Crystal, Space group, System, Functional, Remark, Formation energy [eV]
K₃Pt₂O₄, "Cmcm, orthorhombic", "neutral Pt vacancy (site 2 of 2), pure-element reservoirs, 36-atom supercell", PET-OMat-S (machine-learned potential), -, 1.48
Sn₂GeS₃Se₃, "P3m1, trigonal", "neutral S on the Ge site, pure-element reservoirs, 36-atom supercell", HSE06+D3(BJ), doubtful: it includes the strain energy of another functional's geometry, 1.97